DFT results

formula  symmetry  case  lab value  theory  result
zirconium(III) nitride  Fm3̄m, cubic  lattice parameters set to TiN values  unstrained ZrN (cubic rocksalt, Fm-3m): shear modulus = 157 GPa; unstrained ZrN (fcc, Fm-3m): Young's modulus = 510 GPa  PET-OMat-S (machine-learned potential)  Hill shear modulus 168.6 GPa; modulus of elasticity (Hill average) 464.8 GPa; C11 1363 GPa; C12 275.1 GPa; C44 55.37 GPa; polycrystalline Poisson's ratio ν (Hill average) 0.379
Ge2OF5  C2/m  -  -  PBE  Hill shear modulus 29.71 GPa; modulus of elasticity (Hill average) 77.31 GPa; polycrystalline Poisson's ratio ν (Hill average) 0.301; longitudinal wave velocity of the polycrystalline aggregate 4.890 km s⁻¹; transverse wave speed c_T in a polycrystalline solid 2.608 km s⁻¹
Cd8S2Se3Te3  Pm  -  -  PET-MAD-S 1.6 (machine-learned potential)  Hill shear modulus 13.71 GPa; modulus of elasticity (Hill average) 37.35 GPa; polycrystalline Poisson's ratio ν (Hill average) 0.362; longitudinal wave velocity of the polycrystalline aggregate 3.417 km s⁻¹; transverse wave speed c_T in a polycrystalline solid 1.587 km s⁻¹; Debye temperature derived from elastic moduli 170.9 K
Cd₂SeTe  P4̄m2, tetragonal  -  -  PET-OMAD-S (machine-learned potential)  Hill shear modulus 13.63 GPa; modulus of elasticity (Hill average) 37.14 GPa; C11 69.23 GPa; C12 27.18 GPa; C13 39.08 GPa; C33 55.86 GPa